Compound  Space group  System  Functional  Remark  Result
Cr2S3Se  P3m1  +0.5% biaxial strain in the (0001) plane  r2SCAN+rVV10  -  strain-induced change in total energy 0.629 meV atom⁻¹; avg. in-plane stress (+ = tension) 1.222 GPa
Zr6CN5  C2/m  +2% uniaxial strain along [010]  SevenNet-0 (machine-learned potential)  -  strain-induced change in total energy 3.939 meV atom⁻¹; uniaxial stress σ (positive in tension) 5.071 GPa
C$_{2}$N$_{4}$O$_{4}$Te$_{3}$  C2/c  [100] axis strained by +3%, remaining dimensions unchanged  rVV10  doubtful: the cell isn't fully relaxed  strain-induced change in total energy 1.795 meV atom⁻¹; uniaxial stress σ (positive in tension) 1.089 GPa
In$_{2}$Al$_{4}$N$_{3}$As$_{3}$  P3m1  +4.5% [0001]/[1$\bar{1}$00] shear strain  PET-OMat-S (machine-learned potential)  -  strain-induced change in total energy 3.093 meV atom⁻¹; τ 1.238 GPa
Pt4GeTe5  R-3m  +1.2% biaxial strain in the (11-20) plane  PET-OMat-S (machine-learned potential)  -  strain-induced change in total energy 2.421 meV atom⁻¹; avg. in-plane stress (+ = tension) 1.388 GPa
MgGeP$_{2}$  I$\bar{4}$2d  under biaxial strain of +2% in the (001) plane  PET-OMat-S (machine-learned potential)  -  strain-induced change in total energy 4.451 meV atom⁻¹; avg. in-plane stress (+ = tension) 1.483 GPa
InYAl$_{2}$N$_{4}$  P3m1  under biaxial strain of +1.5% in the (0001) plane  DFT-PBEsol  -  strain-induced change in total energy 4.113 meV atom⁻¹; avg. in-plane stress (+ = tension) 3.298 GPa
Sb$_{2}$Se$_{2}$Te  R3m  +1.2% [11$\bar{2}$0]/[0001] shear strain  PBEsol+D3(BJ)  -  strain-induced change in total energy 0.614 meV atom⁻¹; τ 0.609 GPa
La$_{2}$VNiO$_{6}$  R$\bar{3}$  under biaxial strain of -1% in the (0001) plane  PET-OMat-S (machine-learned potential)  not the ground state  strain-induced change in total energy 2.279 meV atom⁻¹; avg. in-plane stress (+ = tension) -3.009 GPa
Al$_{4}$SiO$_{8}$  C2/m  -3.6% (001) biaxial strain, out-of-plane dimension fixed  rigid-ion Morse (force field)  -  strain-induced change in total energy 36.33 meV atom⁻¹; avg. in-plane stress (+ = tension) -18.04 GPa
Cs2RbKCd4P4  C2/m  +1% biaxial strain in the (010) plane  DFT-PBEsol  -  strain-induced change in total energy 0.979 meV atom⁻¹; avg. in-plane stress (+ = tension) 0.621 GPa
Au3Cu2  P-3m1  +3.6% uniaxial strain along [11-20]  MACE-MPA-0 (machine-learned potential)  -  strain-induced change in total energy -0.232 meV atom⁻¹; uniaxial stress σ (positive in tension) 0.611 GPa
Na$_{4}$K$_{2}$I$_{5}$Cl  C2/m  +2.4% [010]/[001] shear strain  DFT-r2SCAN  doubtful: the cell may not be fully relaxed  strain-induced change in total energy 0.510 meV atom⁻¹
IrSn$_{4}$  Ccce  [001] axis strained by +2%, remaining dimensions unchanged  PET-OMat-S (machine-learned potential)  -  strain-induced change in total energy 3.354 meV atom⁻¹; uniaxial stress σ (positive in tension) 2.136 GPa
Pt$_{5}$Cu$_{7}$  Cm  under biaxial strain of +1.5% in the (001) plane  MEAM (force field)  -  strain-induced change in total energy 2.424 meV atom⁻¹; avg. in-plane stress (+ = tension) 1.885 GPa
Zr4HfSiN2  P-6m2  +2.4% biaxial strain in the (0001) plane  MACE-MPA-0 (machine-learned potential)  -  strain-induced change in total energy 15.49 meV atom⁻¹; avg. in-plane stress (+ = tension) 6.147 GPa